Simulation summary

r2SCAN run on Gd5Lu3O12 (I212121) finished: highest phonon frequency ω_max = 599 cm^-1, highest LO phonon frequency at Γ = 589 cm^-1, ⟨ωph⟩ = 296 cm^-1, Debye temperature from the first moment of the phonon density of states = 568 K, widest gap in the phonon density of states = 40 cm^-1, phonon zero-point energy EZP = 55.1 meV per atom
HSE06 with spin–orbit coupling run on Mg6SnO8 (Fm-3m), free holes finished: peak τ-scaled power factor σS²/τ at 300 K = 30 ×10¹⁰ W/(m K² s), peak τ-scaled power factor σS²/τ at 600 K = 39 ×10¹⁰ W/(m K² s), peak τ-scaled power factor σS²/τ at 900 K = 42 ×10¹⁰ W/(m K² s)
HSE06 with spin–orbit coupling run on SrBiO3 (C2/c), conduction-band electrons finished: thermopower S with 1e+18 carriers/cm³ at 900 K = -585 uV/K, thermopower S with 1e+19 carriers/cm³ at 900 K = -390 uV/K, thermopower S with 1e+20 carriers/cm³ at 900 K = -204 uV/K, thermopower S with 1e+21 carriers/cm³ at 900 K = -75 uV/K
r²SCAN with spin–orbit coupling run on BaAl2Si3O4N4 (Cmc21), holes finished: thermopower S with 1e+18 carriers/cm³ at 300 K = 680 uV/K, thermopower S with 1e+19 carriers/cm³ at 300 K = 482 uV/K, thermopower S with 1e+20 carriers/cm³ at 300 K = 284 uV/K, thermopower S with 1e+21 carriers/cm³ at 300 K = 98 uV/K
HSE06 with spin–orbit coupling run on layered antiperovskite Na4OI2, conduction-band electrons finished: thermopower S with 1e+18 carriers/cm³ at 300 K = -334 uV/K, thermopower S with 1e+19 carriers/cm³ at 300 K = -152 uV/K, thermopower S with 1e+20 carriers/cm³ at 300 K = -41 uV/K
r²SCAN+U run on FeAlO(PO4) (P21/c) finished: magnetic moment per atom = 0.0 μ_B/atom
r2SCAN run on La3Y13O24 (C2) finished: NN Y–O separation = 2.24 Å, NN La–O separation = 2.35 Å
HSE06 with spin–orbit coupling run on SrCa2N2 (P-3m1), free holes finished: thermopower S with 1e+18 carriers/cm³ at 600 K = 763 uV/K, thermopower S with 1e+19 carriers/cm³ at 600 K = 565 uV/K, thermopower S with 1e+20 carriers/cm³ at 600 K = 368 uV/K, thermopower S with 1e+21 carriers/cm³ at 600 K = 183 uV/K
r2SCAN run on CaHfGe2O7 (C2) finished: index of refraction (polarization at polar angle 30° from z, azimuth 180° from x) = 1.816, refractive index for light polarized along the b axis = 1.832, index of refraction (polarization at polar angle 60° from z, azimuth 0° from x) = 1.850
r2SCAN run on CeB2C (R-3m) finished: percent change in lattice parameter a per 1% change in volume = 0.28, Δc/c (%) per 1% ΔV/V = 0.44
r2SCAN run on SrIrGa6 (P4/mmm) finished: λ = 0.53, partial λ of the lowest three phonon branches relative to λ_tot = 31 %, superconducting Tc = 1.1 K, anisotropic superconducting transition temperature = 1.1 K, superconducting transition temperature from the McMillan formula = 1.3 K, superconducting transition temperature from the Allen–Dynes formula = 1.3 K
r2SCAN run on Cu2ZnO4 (Fd-3m) (remark: without LO-TO splitting) finished: highest optical phonon frequency at Γ = 654 cm^-1